SCAN run on YAl3PN3 (space group Cm) (remark: doubtful: it includes the strain energy of another functional's geometry) finished: energy of mixing from YAl3N4 and YAl3P4 in the Cm structure = -59.83 meV/atom